MgNiIn in Fddd | r²SCAN | reflectance at a wavelength of 450 nm: 53 % | reflectance at a wavelength of 550 nm: 52 % | reflectance at a wavelength of 633 nm: 56 % | reflectance at a wavelength of 650 nm: 56 %
La3Y3ScSe8 in R-3m | r2SCAN+rVV10 | elastic tensor component C11: 119 GPa | elastic tensor component C12: 36.8 GPa | elastic tensor component C13: 55.6 GPa | elastic tensor component C33: 104 GPa | elastic tensor component C44: 58.9 GPa | elastic tensor component C14: -25.2 GPa
TaMnSi in P-62m | r²SCAN | density of states at the Fermi level with spin-orbit coupling: 0.51 per eV per atom | cohesive energy including spin-orbit coupling: 5.69 eV per atom
CaYMo2O6 in Pm | r2SCAN+U | m*_DOS (electrons): 12 m_e | conduction band effective density of states Nc at 300 K: 9.9e+20 per cm³ | energy offset of the next same-spin conduction band: 0.00 eV | hole effective mass mh*: 5.0 m_e | mh* (DOS): 5.2 m_e | effective density of states for holes at T = 300 K: 3e+20 per cm³
Ca2Ir3O8 in R-3m | r²SCAN | wavelength of the dip in R(λ): 670 nm | minimum reflectance of the dip: 4 %
stannite-type Cu2CoSnS4 | r²SCAN | largest sphere-integrated spin magnetic moment: 2.25 Bohr magnetons
Hf2MoSb in P4/mmm | r²SCAN | average interband contribution to Im(ε) in the 800–2500 nm range: 23
Sr2MgAg2 in P4/mbm | r²SCAN | n(Ag 4d) per atom summed over filled states: 9.9 | occupied Ag 4d band centre relative to EF: -5.12 eV
NaFe2Mo2O8(OH)·H2O in Cm | r2SCAN+U | energy above the convex hull: 14 meV atom⁻¹ | calculated density: 3.91 g/cm3
BaSrMnCu2As2O2 in I4mm | r²SCAN | average volume of barium atoms by Bader partitioning: 23.6 Å³ | average volume of strontium atoms by Bader partitioning: 16.3 Å³ | average volume of manganese atoms by Bader partitioning: 11.0 Å³ | average volume of copper atoms by Bader partitioning: 13.8 Å³ | average volume of arsenic atoms by Bader partitioning: 25.1 Å³ | average volume of oxygen atoms by Bader partitioning: 13.3 Å³
AcZn2PN4 in I-42m | r²SCAN | average volume of zinc atoms by Bader partitioning: 10.9 Å³ | average volume of actinium atoms by Bader partitioning: 20.0 Å³ | average volume of phosphorus atoms by Bader partitioning: 3.7 Å³ | average volume of nitrogen atoms by Bader partitioning: 13.6 Å³
BaMn6O12 in C2/m | r2SCAN+U | magnetic moment: 0.00 Bohr magnetons per atom